Simulation summary

When Ti₂W₅Ta (I4/mmm, #139) is calculated with r²SCAN, the energy of formation is 0.0 eV/atom.

We ran r2SCAN+rVV10 on Cu₄IrTa (F-43m, #216) (remark: doubtful: it includes the strain energy of another functional's geometry) and found that its energy of formation is -0.2 eV/atom.